First-principles data

CCSD(T)//ωB97X-D3(BJ) gives the CCl₂CH + Cl channel of gas-phase C₂HCl₃ dissociation (parent molecule: trichloroethylene) (remark: not checked against measurements) a bond dissociation energy at 0 K of 4.00 eV.